DFT results

r2SCAN molecular dynamics gives one impact of a neutral 75 eV Ar atom on Si(100)-(2×1), with one F on each dimer atom (incident along the normal, on a line that passes 1.31 Å from Si 2.5 Å below the top and 0.63 Å from Si 3.9 Å below the top, slab at 0 K) (remark: one trajectory, not a mean) a closest approach of the projectile to any F atom of 2.12 Å, a closest approach of the projectile to any Si atom of 1.30 Å, a greatest recoil energy of any of the slab's Si atoms of 50.60 eV and a greatest recoil energy of any of the slab's F atoms of 0.31 eV.